Formula & Symmetry & Case & Functional & Remark & Result \\
\hline
O6 Pb3 Sn1 & R$\bar{3}$ & under uniaxial strain of +1% in the [11$\bar{2}$0] direction & PBEsol & - & atomic volume 14 Å3/atom \\
S3 Se1 V1 W1 & P3m1 & +1.5% equibiaxial strain in (0001), other strain components zero & rVV10 & without LO-TO splitting & highest optical phonon frequency at Γ 387 cm-1 \\
O1 V2 & P$\bar{3}$m1 & lattice fixed to that of Ti$_{2}$O & PBEsol & without LO-TO splitting & highest optical phonon frequency at Γ 390 cm-1 \\
Bi1 Sb3 Se2 Te4 & R3m & - & rVV10 & - & formation energy from the elements -0.2 eV atom⁻¹ \\